DFT results

At the DFT-r2SCAN level, Hf2 In1 Ru3 in P4/mmm shows a resistivity–mean free path product along the worst axis of 16.2 ×10⁻¹⁶ Ω m².
According to r²SCAN+U, copper ultraphosphate (CuP$_{4}$O$_{11}$) in P-1 has an average net Bader charge per Cu atom of 1.44 e, an average net Bader charge per P atom of 3.88 e and an average net Bader charge per O atom of -1.54 e.
According to DFT-r2SCAN, Cs3Na2ScF9 in P-3m1 has a closest Sc–F contact distance of 2.03 Å, a closest Na–F contact distance of 2.30 Å and a closest Cs–F contact distance of 3.10 Å.
According to DFT-r2SCAN, Fe3 La1 in R-3m has a volume of 17 A^3/atom.